[LDA] orthorhombic YCuAl2 (space group Cmcm) (remark: doubtful: it includes the strain energy of another functional's geometry): energy of formation = -0.47 eV per atom
[HSE06] orthorhombic Sr2IrRuFe2Sn4 (space group C222): net moment = 0.67 μB per atom
[TASK] rhombohedral AlBAs2 (space group R3m), uniaxially strained by -2% along [1-100]: theoretical band gap = 0.94 eV
[SevenNet-l3i5 (machine-learned potential)] rhombohedral CdSb2PbO6 (space group R3) (remark: without LO-TO splitting): top optical phonon = 584 cm⁻¹
[LDA] hexagonal Mg2LaHgP3 (space group P63/mmc), uniaxially strained by -1.2% along [11-20]: energy relative to the unstrained cell = 0.724 meV/atom, uniaxial stress, positive in tension = -1.066 GPa
[r²SCAN] tetragonal Ba2In (space group I4/mcm) (remark: without LO-TO splitting): top optical phonon = 91 cm⁻¹
[LDA] tetragonal BAl2PAs2 (space group I-4m2): bulk modulus = 97 GPa
[r²SCAN] monoclinic La4CSeS2 (space group P2/m): resistivity at 300 K = 64.3 μΩ cm
[PET-OMat-S (machine-learned potential)] cubic InAl3Sb4 (space group P-43m), pressurized to 3 GPa: mean lattice thermal conductivity at 300 K = 13.20 W/(m K), mean lattice thermal conductivity at 300 K with a single isotope of each element = 13.29 W/(m K)
[optB88-vdW] rhombohedral LuH2I (space group R-3m): volume = 16.7 Å³ per atom
[rigid-ion Morse (force field)] trigonal TiGe2O6 (space group P-31m): lowest optical phonon at the zone centre (negative if imaginary) = 176.8 cm⁻¹
[GGA-PBEsol] orthorhombic Cu3VS2Te2 (space group Cmm2): elastic Debye temperature = 251.9 K, hole mass (harmonic mean over directions) = 0.393 m_e
[PET-OMAD-S (machine-learned potential)] hexagonal Cd5Ag (space group P-6m2): volume = 19.7 Å³ per atom
[PET-OMAD-S (machine-learned potential)] cubic AlB3N4 (space group P-43m): bulk modulus = 304 GPa
[r²SCAN] hexagonal BaPtTe (space group P63/mmc): lattice constant a = 4.666 Å, lattice constant c = 9.290 Å, density = 8.723 g/cm³, mean distance to the nearest neighbour = 2.981 Å
[rVV10] trigonal ZrSn2S3Se3 (space group P3m1): mean electron mass = 0.49 electron masses